Q: What does PBEsol give for a Pd dopant on a Cu site (Pd_Cu) (site 1 of 2) in enargite-type copper thiophosphate (1 in every 12 substituted) (remark: doubtful: the moment doesn't fit the electron count, so bands are partly filled on this k-mesh)?
A: The net magnetic moment of the simulation cell (spin only) is 0.690 μB and the maximum atom-resolved spin moment is 0.171 μB.